Calculated properties

Compound & System & Functional & Remark & Adsorption energy (negative if bound) [eV] \\
\hline
EtCOOH adsorbed on bare α-Al2O3(0001) & coverage 0.73 per nm², intact & r2SCAN+rVV10 & at best metastable, as a reacted form is lower in r2SCAN+rVV10 & -1.77 \\